According to r2SCAN+rVV10, Pb3O2I2 [Pnma] has an average Bader volume per Pb atom of 26.2 Å3, an average Bader volume per O atom of 14.2 Å3 and an average Bader volume per I atom of 46.1 Å3. At the DFT (r2SCAN) level, Ag6Ga [R-3m] shows an average Bader volume per Ag atom of 17.4 Å3 and an average Bader volume per Ga atom of 15.7 Å3. At the DFT (r2SCAN) level, Y₂Pt₄GeSi₃ [P4̄m2] shows an average Bader volume per Y atom of 15.0 Å3, an average Bader volume per Pt atom of 23.6 Å3, an average Bader volume per Ge atom of 14.3 Å3 and an average Bader volume per Si atom of 12.0 Å3. At the DFT (r2SCAN) level, ZrNiIrZn [I4̄m2] shows an average Bader volume per Zr atom of 12.2 Å3, an average Bader volume per Ni atom of 13.6 Å3, an average Bader volume per Ir atom of 21.4 Å3 and an average Bader volume per Zn atom of 12.2 Å3. At the r2SCAN+rVV10 level, Th4GeTe4 [C2/m] shows an average Bader volume per Th atom of 25.2 Å3, an average Bader volume per Ge atom of 30.8 Å3 and an average Bader volume per Te atom of 41.5 Å3. According to r2SCAN+rVV10, Sn₃TeS₂ [Immm] has an average Bader volume per Sn atom of 23.4 Å3, an average Bader volume per Te atom of 35.2 Å3 and an average Bader volume per S atom of 27.2 Å3. At the DFT (r2SCAN) level, MgZrIn₂ [I4/mmm] shows an average Bader volume per Mg atom of 8.2 Å3, an average Bader volume per Zr atom of 20.4 Å3 and an average Bader volume per In atom of 29.7 Å3. According to r2SCAN+rVV10, CaIn₂Sb₂ [P6₃/mmc] has an average Bader volume per Ca atom of 15.4 Å3, an average Bader volume per In atom of 29.1 Å3 and an average Bader volume per Sb atom of 42.5 Å3.